{"compound": "Y3Au4In5", "space_group": "P-43m", "method": "DFT-r2SCAN", "volume [Å³ per atom]": 25}